Calculated properties

Crystal; Space group; System; Theory; Remark; Total magnetic moment per atom [Bohr magnetons per atom]
Fe2PtCo; I4/mmm, tetragonal; on the lattice of Fe2PtPd; PBEsol; -; 1.9
V2Ru3FeGa2; Pn-3m, cubic; -; PBE; -; 0.0
LiIrF6; R-3; -; RPBE; -; 0.2
CrWN2; P-6m2, hexagonal; -; PBEsol; not the ground state; 0.1